Computed values

Task: estimate the transition-state theory with Eckart tunneling on ωB97M-V//ωB97X-D3(BJ) result for the gas-phase protolysis TaCp(CO)4 + HCl → TaCl(CO)4 + CpH (remark: this method missed its lab check on rates).
Answer: base-10 logarithm of the high-pressure-limit probability of reaction per collision at 100 °C -26.3, base-10 logarithm of the high-pressure-limit probability of reaction per collision at 200 °C -21.6, base-10 logarithm of the high-pressure-limit probability of reaction per collision at 300 °C -18.6 and base-10 logarithm of the high-pressure-limit probability of reaction per collision at 400 °C -16.4

Task: estimate the transition-state theory with Eckart tunneling on ωB97M-V//ωB97X-D3(BJ) result for the gas-phase ligand exchange VOCl3 + Al(N(CH3)2)3 → VO(N(CH3)2)Cl2 + Al(N(CH3)2)2Cl (remark: not checked against measurements; one step's saddle wasn't found in DFT; overstated, as the saddle lies below the reactants).
Answer: base-10 logarithm of the high-pressure-limit probability of reaction per collision at 100 °C -1.5, base-10 logarithm of the high-pressure-limit probability of reaction per collision at 200 °C -2.7, base-10 logarithm of the high-pressure-limit probability of reaction per collision at 300 °C -3.5 and base-10 logarithm of the high-pressure-limit probability of reaction per collision at 400 °C -4.0

Task: estimate the transition-state theory with Eckart tunneling on ωB97M-V//ωB97X-D3(BJ) result for the gas-phase abstraction Rh(MeCp)(chd) + Br → Rh(cyclo[C(CH2)CHCHCHCH])(chd) + HBr (chd: 1,3-cyclohexadiene) (remark: not checked against measurements).
Answer: base-10 logarithm of the high-pressure-limit probability of reaction per collision at 100 °C -4.5, base-10 logarithm of the high-pressure-limit probability of reaction per collision at 200 °C -4.3, base-10 logarithm of the high-pressure-limit probability of reaction per collision at 300 °C -4.2 and base-10 logarithm of the high-pressure-limit probability of reaction per collision at 400 °C -4.1

Q: What does transition-state theory with Eckart tunneling on ωB97M-V//ωB97X-D3(BJ) give for the gas-phase abstraction Rh(MeCp)(chd) + CH3 → Rh(cyclo[CH2CHCHCHCHCH])(MeCp) + CH4 (chd: 1,3-cyclohexadiene) (remark: not checked against measurements)?
A: The base-10 logarithm of the high-pressure-limit probability of reaction per collision at 100 °C is -8.0, the base-10 logarithm of the high-pressure-limit probability of reaction per collision at 200 °C is -7.3, the base-10 logarithm of the high-pressure-limit probability of reaction per collision at 300 °C is -6.8 and the base-10 logarithm of the high-pressure-limit probability of reaction per collision at 400 °C is -6.4.

Q: What does transition-state theory with Eckart tunneling on ωB97M-V//ωB97X-D3(BJ) give for the gas-phase insertion Ti(CH3)2Cp2 + SiF2 → Ti(SiF2CH3)(CH3)Cp2 (remark: this method missed its lab check on rates; may be far slower at low pressure)?
A: The base-10 logarithm of the high-pressure-limit probability of reaction per collision at 100 °C is -8.6, the base-10 logarithm of the high-pressure-limit probability of reaction per collision at 200 °C is -8.0, the base-10 logarithm of the high-pressure-limit probability of reaction per collision at 300 °C is -7.7 and the base-10 logarithm of the high-pressure-limit probability of reaction per collision at 400 °C is -7.4.

Task: estimate the transition-state theory with Eckart tunneling on ωB97M-V//ωB97X-D3(BJ) result for the gas-phase protolysis PtF6 + HN(CH3)2 → Pt(N(CH3)2)F5 + HF (remark: this method missed its lab check on rates; in ωB97M-V at 300 °C it's limited by collisions, so only an upper bound; needs a change of spin, so may be far slower; overstated, as the saddle lies below the reactants; strong spin-orbit coupling is left out).
Answer: common logarithm of the high-pressure-limit reaction probability per collision at 100 °C on the triplet potential energy surface 0.0, common logarithm of the high-pressure-limit reaction probability per collision at 200 °C on the triplet potential energy surface 0.0, common logarithm of the high-pressure-limit reaction probability per collision at 300 °C on the triplet potential energy surface 0.0 and common logarithm of the high-pressure-limit reaction probability per collision at 400 °C on the triplet potential energy surface 0.0

Q: What does transition-state theory with Eckart tunneling on ωB97M-V//ωB97X-D3(BJ) (ωB97X-V for some structures) give for the gas-phase ligand exchange Mo((CH3)3CN)2(N(CH3)2)2 + AlH3 → MoH((CH3)3CN)2(N(CH3)2) + AlH2(N(CH3)2) (remark: not checked against measurements; in ωB97M-V at 300 °C it's limited by collisions, so only an upper bound; overstated, as the saddle lies below the reactants; the pair may be trapped as a complex)?
A: The base-10 logarithm of the high-pressure-limit probability of reaction per collision at 100 °C is 0.0, the base-10 logarithm of the high-pressure-limit probability of reaction per collision at 200 °C is 0.0, the base-10 logarithm of the high-pressure-limit probability of reaction per collision at 300 °C is 0.0 and the base-10 logarithm of the high-pressure-limit probability of reaction per collision at 400 °C is 0.0.

Q: What does transition-state theory with Eckart tunneling on ωB97M-V//ωB97X-D3(BJ) give for the gas-phase protolysis RhF6 + (CH3)3CNH2 → Rh((CH3)3CNH)F5 + HF (remark: this method missed its lab check on rates; in ωB97M-V at 300 °C it's limited by collisions, so only an upper bound; overstated, as the saddle lies below the reactants)?
A: The base-10 logarithm of the high-pressure-limit probability of reaction per collision at 100 °C is 0.0, the base-10 logarithm of the high-pressure-limit probability of reaction per collision at 200 °C is 0.0, the base-10 logarithm of the high-pressure-limit probability of reaction per collision at 300 °C is 0.0 and the base-10 logarithm of the high-pressure-limit probability of reaction per collision at 400 °C is 0.0.

Task: estimate the transition-state theory with Eckart tunneling on ωB97M-V//ωB97X-D3(BJ) result for gas-phase ligand exchange between SiHCl₃ and In(CH₃)₃ to form SiCl₃CH₃ and InH(CH₃)₂ (remark: not checked against measurements).
Answer: base-10 logarithm of the high-pressure-limit probability of reaction per collision at 100 °C -19.3, base-10 logarithm of the high-pressure-limit probability of reaction per collision at 200 °C -16.6, base-10 logarithm of the high-pressure-limit probability of reaction per collision at 300 °C -14.8 and base-10 logarithm of the high-pressure-limit probability of reaction per collision at 400 °C -13.5

Task: estimate the transition-state theory with Eckart tunneling on ωB97M-V//ωB97X-D3(BJ) result for gas-phase ligand exchange between CrO₂Cl₂ and AlH(CH₃)₂ to form CrH(O)₂Cl and Al(CH₃)₂Cl (remark: not checked against measurements; one step's saddle wasn't found in DFT; overstated, as the saddle lies below the reactants).
Answer: base-10 logarithm of the high-pressure-limit probability of reaction per collision at 100 °C -3.4, base-10 logarithm of the high-pressure-limit probability of reaction per collision at 200 °C -3.9, base-10 logarithm of the high-pressure-limit probability of reaction per collision at 300 °C -4.2 and base-10 logarithm of the high-pressure-limit probability of reaction per collision at 400 °C -4.3

Task: estimate the transition-state theory with Eckart tunneling on ωB97M-V//ωB97X-D3(BJ) result for the vapor-phase conversion of WCl₆ to W((CH₃)₃CNH)Cl₅ by protonolysis with (CH₃)₃CNH₂ (byproduct HCl) (remark: this method missed its lab check on rates).
Answer: base-10 logarithm of the high-pressure-limit probability of reaction per collision at 100 °C -17.5, base-10 logarithm of the high-pressure-limit probability of reaction per collision at 200 °C -15.0, base-10 logarithm of the high-pressure-limit probability of reaction per collision at 300 °C -13.4 and base-10 logarithm of the high-pressure-limit probability of reaction per collision at 400 °C -12.3

Task: estimate the transition-state theory with Eckart tunneling on ωB97M-V//ωB97X-D3(BJ) result for the abstraction reaction SiBr₄ + SiH₃ → SiBr₃ + SiH₃Br in the gas phase.
Answer: base-10 logarithm of the high-pressure-limit probability of reaction per collision at 300 °C -6.7